Calculated properties

Calculations on K2CoTe3O12 (space group R-3m) with DFT (r2SCAN) yield an energy above the convex hull of 0.0 meV per atom, a cohesion energy of 3.89 eV/atom, a crystal density of 4.81 g/cm^3 and a spin-orbit-corrected formation energy per atom of -1.251 eV/atom. Calculations on inverse spinel CuFe2O4 (space group Imma) with r2SCAN+U yield an energy above the convex hull of 35 meV per atom. Calculations on In7Bi (space group I4/mmm) with DFT (r2SCAN) yield an energy above the convex hull of 65 meV per atom. With DFT (r2SCAN), we obtain for In13Sn3 (space group Amm2) an energy above the convex hull of 51 meV per atom. With r2SCAN+rVV10, we obtain for Cs8I4Br3 (space group C2/m) an energy above the convex hull of 61 meV per atom, a cohesion energy of 2.82 eV/atom, a crystal density of 3.59 g/cm^3 and a spin-orbit-corrected formation energy per atom of -1.716 eV/atom. Calculations on Mg2In8Sn (space group C2/m) with DFT (r2SCAN) yield an energy above the convex hull of 67 meV per atom. With DFT (r2SCAN), we obtain for Sc2HfZr6 (space group C2/m) an energy above the convex hull of 66 meV per atom. Calculations on CoPdTe6 (space group P-1) with DFT (r2SCAN) yield an energy above the convex hull of 92 meV per atom, a cohesion energy of 2.90 eV/atom, an electronic density of states at the Fermi level N(E_F) of 0.50 per eV per atom, a band-structure Sommerfeld coefficient γ_band of 9.44 mJ/(mol K²), a crystal density of 7.47 g/cm^3 and a spin-orbit-corrected formation energy per atom of -0.098 eV/atom.